{"formula": "beta-gallium oxide", "case": "interstitial Al atom (Alᵢ), defect charge of +3", "xc": "DFT-r2SCAN", "separation between the aluminum atom and each of its 2 nearest oxygen atoms [angstrom]": 1.79, "radial force constant kr between Al and each of its 2 nearest O neighbours [eV/Å²]": 12.0, "d(Al–O) for the 3rd nearest O atom [angstrom]": 1.83, "Al–O stretching force constant for the 3rd nearest O atom [eV/Å²]": 8.6, "separation between aluminum and its 4th closest neighboring oxygen atom [angstrom]": 1.94, "Al–O stretching force constant for the 4th nearest O atom [eV/Å²]": 2.5}